Gd5Te7 in #12
functional: HSE06
calculated band gap: 0.0 eV